| Crystal | System | Theory | Remark | Result |
|---|---|---|---|---|
| the reaction Cu(Me-amd)* → Cu* + Me-amd* on Al-terminated θ-CuAl2(001) precovered with 2.7 CH3CH(CH2)CH3 per nm² | 1.46 nm² cell, Me-amd: N,N'-dimethylacetamidinate | optB88-vdW//rev-vdW-DF2 | the same calculation in rev-vdW-DF2 missed its lab check on clean surfaces' barriers; the surface itself rearranges; the saddle has no imaginary mode on a rigid slab; the search may have missed a lower arrangement of the layer | activation barrier from the adsorbed reactant 0.08 eV |
| elementary step Ru(C2H5)Cp(CO)2* → Ru(CH3CH)Cp(CO)2* + H* on the Ru(0001) surface precovered with 7.5 CO species per nm² | 1.59 nm² cell | r²SCAN+rVV10//rev-vdW-DF2 | the same calculation in rev-vdW-DF2 missed its lab check on clean surfaces' barriers | activation barrier from the adsorbed reactant 0.33 eV; energy of the transition state relative to the gas-phase reactant -2.60 eV; energy of the transition state less that on the clean surface, both relative to the gas 0.46 eV |
| the reaction H2O2* → 2 OH* on Ir(111) precovered with 2.9 PF3 per nm² | 1.03 nm² cell | r²SCAN+rVV10//rev-vdW-DF2 | the same calculation in rev-vdW-DF2 missed its lab check on clean surfaces' barriers | activation barrier from the adsorbed reactant 0.12 eV; reverse activation barrier from the separately adsorbed products 2.75 eV; energy of the transition state less that on the clean surface, both relative to the gas 0.00 eV |
| H-transfer step from adsorbed SiHCl2 to the Rh(100) surface, SiHCl2* → SiCl2* + H* | - | rev-vdW-DF2 | this method missed its lab check; the saddle is mainly another motion than the bond's breaking | activation barrier from the adsorbed reactant 0.13 eV |
| reaction Si3H8* → SiH3SiH2* + SiH3* on Si-terminated CoSi2(111) precovered with 2.7 Me-amd per nm² | 1.49 nm² cell, Me-amd: N,N'-dimethylacetamidinate | RPBE//rev-vdW-DF2 | the layer has a lower arrangement that the search missed; the barrier may be too high, as the path starts above the reactants' lowest state; the layer rearranges into a higher form than its reference, and a lower one may exist; the reactant is unbound in this method, so this means little | activation barrier from the adsorbed reactant 2.02 eV |
| NH3* → NH2* + H* on Mo(110) precovered with 6.2 I/nm² | 1.12 nm² cell | r²SCAN+rVV10//rev-vdW-DF2 | the same calculation in rev-vdW-DF2 missed its lab check on clean surfaces' barriers | activation barrier from the adsorbed reactant 1.05 eV; reverse activation barrier from the separately adsorbed products 1.67 eV; energy of the transition state less that on the clean surface, both relative to the gas 0.53 eV |
| the reaction SiCl2F* → SiClF* + Cl* on Si/Ti-terminated C54-TiSi2(131) (axes a < b < c) | - | rev-vdW-DF2 | this method missed its lab check | activation barrier from the adsorbed reactant 0.07 eV |